Computed values

We ran HSE06 on Ge on Al's site next to Hf on Al's site in alpha-Al2O3 in R-3c (in its lowest form at each charge) (remark: the supercell may bias an open shell's anisotropy; a charge isn't stable at this strain; not checked against measurements) and found that its ε(0/-1) − E_VBM at -2% biaxial (001) strain is 7.218 eV.